DFT results

r2SCAN+rVV10 predicts that the (100) facet of Sr₂FeReO₆ (I4/m) (8.3 Å film) (remark: doubtful) has a conduction band minimum below the vacuum level of 3.92 eV.

HISS+SOC predicts that the (100) facet of SrAuP (I4₁md) (4.3 Å film) (remark: doubtful: this k-mesh is coarse for a metal) has a conduction band minimum below the vacuum level of 1.53 eV.

HSEsol predicts that the (112̄0) facet of ordered Hg₀.₄Zn₀.₆Te (R3m) (8.8 Å film) has a conduction band minimum below the vacuum level of 3.74 eV.

PBEsol gives the (112̄0) facet of Ca₂AsI (R3̄m) (10.8 Å film) a conduction band minimum below the vacuum level of 2.63 eV.

PBEsol gives a film with its surfaces parallel to the (001) planes of YAgS₂ (about 12 Å thick (on the ordered crystal's own axes), with Te for the outermost S) a conduction band minimum below the vacuum level of 3.99 eV.

PBEsol predicts that the (010) facet of YTaN₂O (Pmc2₁) (18.4 Å film) has a conduction band minimum below the vacuum level of 2.98 eV.

SCAN+rVV10 predicts that a neutral Sn vacancy defect (site 1 of 2) in a sheet of MgSn₃O₄ (32-atom cell) (remark: doubtful) has a conduction band minimum below the vacuum level of 4.41 eV.

HSE06 gives the (110) surface of BeO (F-43m) (5.4 Å film) a conduction band minimum below the vacuum level of 1.15 eV. In experiments on BeO (P63mc), the electron affinity is 1.5 eV.